Computed values

compound, system, theory, remark, result
amorphous HfO2 with 6.7 OH per 100 Å² of surface, "reaction O-H* + Hf(OiPr)4 → O-Hf(OiPr)3* + iPrOH (Hf(OiPr)4 = tetraisopropoxohafnium) at a full inhibitor layer of bis(dimethylamino)dimethylsilane (bound by SiMe2(NMe2)2 + H* → SiC4H12N* + C2H7N; 1.7 per nm²), 1.19 nm² cell", ωB97M-V//r2SCAN+rVV10, "not checked against measurements; a surface atom is drawn up, over an unknown barrier; one patch of a glass that a learned potential made; the top may be a constrained point on the way into the layer", "ΔE‡ relative to the separated reactants 0.23 eV; change in transition-state energy on inhibition, inhibited minus uninhibited, most favourable site on each surface 2.97 eV"
bare Ru(0001) surface, "reaction [C8H19O3P]* + Ru(tmm)(CO)3 → [C8H19O3P]Ru(tmm)(CO)2* + CO (Ru(tmm)(CO)3 = tricarbonyl(trimethylenemethane)ruthenium) at a full inhibitor layer of octylphosphonic acid (bound by OctPO3H2 → PC8H18O3* + ½ H2; 5.7 per nm²), 1.57 nm² cell", r2SCAN+rVV10, "not checked against measurements; a structure isn't fully relaxed; an inhibitor lifts off the surface, over an unknown barrier; from a constrained structure, not a true saddle", ΔE‡ relative to the separated reactants 3.78 eV; transition-state energy relative to the adsorbed state 4.12 eV
bare W(110) surface, "reaction MoCp2H2 → MoH(C5H5)2* + H* (MoCp2H2 = bis(cyclopentadienyl)dihydridomolybdenum) at a full inhibitor layer of aniline (bound by aniline → C6H6N* + ½ H2; 2.7 per nm²), 1.48 nm² cell", r2SCAN+rVV10, "not checked against measurements; a higher saddle may lie on the way; from a constrained structure, not a true saddle; other bonds change too; the inhibitors move aside, over an unknown barrier; the top may be a constrained point on the way into the layer", "ΔE‡ relative to the separated reactants -0.02 eV; change in transition-state energy on inhibition, inhibited minus uninhibited, most favourable site on each surface 5.04 eV"
bare Cu(111) surface, "reaction [C6H6N]* + AlEt3 → Et* + [C6H6N]AlEt2 (AlEt3 = triethylaluminium) at a full inhibitor layer of aniline (bound by aniline → C6H6N* + ½ H2; 5.4 per nm²), less one molecule per cell,, 1.48 nm² cell", r2SCAN+rVV10, "not checked against measurements; a lower path may exist; from a constrained structure, not a true saddle", ΔE‡ relative to the separated reactants 1.79 eV; transition-state energy relative to the adsorbed state 2.51 eV
"TiN(111), with a full layer of O in the places of the next N, and H on one O in three, carrying the product of O-H* + CoCp(CO)2 → O-Co(CO)2* + CpH", "reaction Co(CO)2* + H2 → Co(CO)(H2)* + CO, 0.93 nm² cell", r2SCAN+rVV10, not checked against measurements; the precursor's own reaction is doubtful, "ΔE‡ relative to the separated reactants 1.23 eV; energy of the adsorbed products relative to the separated reactants 1.20 eV; overall reaction energy, separated reactants to separated products 1.52 eV; product desorption energy 0.32 eV"
amorphous SiO2 with 4.1 OH per 100 Å² of surface, "reaction O-H* + Ir(MeCp)(chd) → O-Ir(chd)* + MeCpH (Ir(MeCp)(chd) = (1,3-cyclohexadiene)(methylcyclopentadienyl)iridium) at a full inhibitor layer of (dimethylamino)trimethylsilane (bound by SiMe3(NMe2) + H* → SiC3H9* + C2H7N; 2.8 per nm²), 1.45 nm² cell", r2SCAN+rVV10, "not checked against measurements; from a constrained structure, not a true saddle; one patch of a glass that a learned potential made; the slab has a lower form", "ΔE‡ relative to the separated reactants 3.30 eV; transition-state energy relative to the adsorbed state 3.92 eV; change in transition-state energy on inhibition, inhibited minus uninhibited, most favourable site on each surface 2.57 eV"
"OH/H2O-terminated GaN(0001), with OH on 3/4 and H2O on 1/4 of the topmost Ga atoms", "reaction O-H* + HfCl4 → O-HfCl3* + HCl, 1.05 nm² cell", rev-vdW-DF2//r2SCAN+rVV10, r2SCAN+rVV10 missed its lab check on barriers; a lower path may exist; other bonds change too; the polar slab has an unscreened field; the slab has a lower form, ΔE‡ relative to the separated reactants -1.38 eV; largest step barrier relative to a minimum on the path 0.43 eV